DFT results

molybdenum (110) (clean starting surface, added chlorine coverage 7.2 nm⁻²), recoil ejection of MoCl2 from the surface, MoCl$_{2}$ incl. shared ligands, outward surface-normal recoil of 9.827 eV (one trajectory), 10 Mo-Mo and 4 Cl-Mo surface bonds, Mo 1.90 Å below the top atom, 0.84 nm² cell, 0 K
functional: r2SCAN molecular dynamics
normal kinetic energy of MoCl$_{2}$ at 190.78 fs: 0.70 eV
normal kinetic energy of MoCl$_{2}$ at 257.76 fs: 0.43 eV

monolayer of MoS$_{2}$ with S replaced by Cl at 2.9 per nm², recoil ejection of MoCl2 from the surface, 13.12 eV outward normal kick, whole MoCl$_{2}$ moiety with shared ligands, anchored by 4 Mo-S and 4 Cl-Mo bonds, Mo 1.90 Å below the highest atom, 1.40 nm² cell, 0 K, 1 trajectory
functional: r2SCAN molecular dynamics
normal kinetic energy of MoCl$_{2}$ at 14.8 fs: 10.30 eV
normal kinetic energy of MoCl$_{2}$ at 30.71 fs: 6.84 eV
normal kinetic energy of MoCl$_{2}$ at 49.44 fs: 5.07 eV
normal kinetic energy of MoCl$_{2}$ at 72.46 fs: 4.14 eV
normal kinetic energy of MoCl$_{2}$ at 97.45 fs: 3.09 eV
normal kinetic energy of MoCl$_{2}$ at 125.57 fs: 2.17 eV